Calculated properties

When monoclinic RhPt$_2$In$_4$ (space group #12) is calculated with PBEsol, the cell volume per atom is 20.5 Å^3/atom. When a neutral vacancy on the Se sublattice (V$_{Se}$) (site 2 of 4) in monoclinic Hf$_3$ZrS$_2$Se$_6$ (space group #8) (36 atoms per supercell) is calculated with HSE06+D3(BJ), the calculated widest gap in the density of states around E$_F$ is 1.426 eV and the calculated energy gap between occupied and unoccupied states is 0.000 eV.